Computed values

PtNi3Zr2Si4 (space group P-4m2, No. 115)
functional: r2SCAN
worst-axis ρ0λ: 35.2 ×10⁻¹⁶ Ω m²

ScIn2NpO8 (space group Cmmm)
functional: r2SCAN
E_form: -2.51 eV per atom

MnTiB2O6 (space group R-3, No. 148)
functional: r²SCAN+U shifted to the HSE06 gap
ordinary-ray index of refraction at a wavelength of 589 nm: 2.12
refractive index n in the crystallographic c direction at λ = 589 nm: 2.06

Au4AgCu5 (space group P4/mmm, No. 123)
functional: r2SCAN
bare intraband plasma frequency ħω_p: 8.40 eV
smallest eigenvalue of the unscreened plasma frequency tensor: 7.93 eV
quasi-static Q_LSPR (−ε1/ε2) at 633 nm: 1.5
solar absorptance at zero transmittance: 20 %
fraction of daylight transmitted by a 10-nm-thick film: 43 %
spectral extent of optical hyperbolicity: 0.00 eV

Ag3NiHf2 (space group P4mm, No. 99)
functional: r2SCAN
Hf 5d electron count per atom (filled states): 3.2
occupied Hf 5d band center relative to the Fermi level: -2.55 eV
Ni 3d electron count per atom (filled states): 8.9
occupied Ni 3d band center relative to the Fermi level: -1.93 eV
Ag 4d electron count per atom (filled states): 9.7
occupied Ag 4d band center relative to the Fermi level: -5.70 eV

Fe2Li4SiO7 (space group P-1, No. 2)
functional: r²SCAN+U shifted to the HSE06 gap
589 nm refractive index for polarization 33° off the c-axis: 1.96
principal refractive index at 589 nm (51° from b): 2.02
principal refractive index at 589 nm (39° from b): 2.10

In3Nb2Ta4C3 (space group C2/c, No. 15)
functional: r2SCAN
plasma frequency: 4.02 eV
root-mean-square Fermi velocity: 4.91 ×10⁵ m/s
resistivity–mean free path product (ρλ): 16.1 ×10⁻¹⁶ Ω m²
smallest principal plasma frequency: 2.84 eV
largest principal value of ωp: 4.50 eV
ρλ along the most favorable axis: 13.2 ×10⁻¹⁶ Ω m²

Al2RhTa3C (space group Fd-3m, No. 227)
functional: r2SCAN
E_form: -0.78 eV per atom

Zr2Sc3 (space group C2/c, No. 15)
functional: r2SCAN
E_form: 0.01 eV per atom

NaSr2CmTi4O12 (space group P-42m)
functional: r2SCAN
atomization energy per atom: 6.40 eV per atom
density: 5.92 g/cm3
net magnetic moment: 7 μB per formula unit
formation energy per atom including spin-orbit coupling: -3.329 eV per atom

Hf2Ti4Sn3C3 (space group C2/c)
functional: r2SCAN
density of states at the Fermi energy: 0.42 per eV per atom

Cr5LiS8 (space group Cm, No. 8)
functional: r²SCAN shifted to the HSE06 gap
calculated excess of the optical onset over the energy gap: 0.17 eV
threshold energy for direct absorption of 10 per micrometer: 2.53 eV
linear absorption coefficient (direct transitions, 589 nm): 0.00 per μm
maximum theoretical PV efficiency for a 0.5-micrometer-thick absorber (direct absorption only): 15.7 %